Simulation summary

With PBEsol, we obtain for monoclinic Rb2KInI4 (space group P2/m, monoclinic) (remark: without LO-TO splitting) a top optical phonon of 110 cm-1.